With r²SCAN+U, we obtain for Ni₂FeRuO₆ [#146] a mass per unit volume of 6.07 g/cc and a decomposition energy ΔE_d (compound minus competing phases) of 10 meV per atom.